According to PBEsol on r²SCAN+rVV10 geometries, a freestanding (111)-oriented monoclinic ZrO₂ (P21/c) thin film with a thickness of 5 cation layers (clean slab with optimized in-plane lattice vectors, areas as cleaved) (remark: not checked against measurements) has a surface energy (mean of both faces) of 1.22 J m-2, an E − E(bulk monoclinic P21/c) of 374.6 meV per cation and an unsigned vacuum potential jump ΔV_vac between opposite faces of 0.00 eV.
According to LDA on r²SCAN+rVV10 geometries, a freestanding HfO₂ membrane with (101) faces and 5 cation layers, derived from the tetragonal P42/nmc polymorph (indexed in a 3.6 × 3.6 × 5.2 Å basis, double-sided H₂O adsorption, 3 per side per 45 Å² cell) (remark: the same calculation in r2SCAN+rVV10 missed its lab check; it may have no barrier to the lower form; only metastable) has a surface energy (mean of both faces, relative to the crystal and free H2O at 0 K) of -0.22 J m-2 and an energy of adsorption on the initially bare film, per H₂O (negative when energetically favoured) of -1.578 eV.
At the one-shot HSE06 on r²SCAN+rVV10 orbitals and geometries level, a free-standing (101) film of 6 cation layers cut from tetragonal (P42/nmc) Hf0.5Zr0.5O2 (indexed on a 3.6 × 3.6 × 5.2 Å cell, Hf and Zr in alternate planes, 1×2 cell, bare) (remark: not checked against measurements) shows a surface energy (mean of both faces) of 1.14 J m-2, an E − E(bulk monoclinic P21/c) of 393.3 meV per cation and an energy of the parent bulk crystal relative to the bulk monoclinic (P21/c) phase of 125.9 meV per cation.